Computed values

LiMg2GaS4 (I-42m) by r²SCAN → static k value 7
Ag3Rb2FrAs2 (R-3m, #166) by GGA-PBEsol (remark: doubtful) → static k value 13
LaCaNaBr6 (P3, #143), same cell size and shape as NaSrLaBr6 by GGA-PBEsol → static k value 13
ZnCdGa4O8 (F-43m) by GGA-PBEsol → static k value 12
BeCu2I4 (I-42m) by r²SCAN → static k value 6
ThBaRb2Se4 (P2/m, #10) by GGA-PBEsol → static k value 12
CaS2 (C2/c) by r²SCAN+D3(BJ)-ATM → static k value 11
SrBaO4 (Cmmm, #65) by r²SCAN (remark: doubtful: two programs disagree under PBEsol) → static k value 19
TaGaBa2O6 (Fm-3m, #225) by r²SCAN+D3(BJ)-ATM → static k value 27
GaSnLiF6 (P312, #149) by GGA-PBEsol → static k value 17
cesium hexafluoroaurate(V) (CsAuF6) (R-3, #148), ε_biax = -2% in the (10-10) plane by r²SCAN → static k value 4
NbTaIn2O8 (P2, #3) by r²SCAN → static k value 18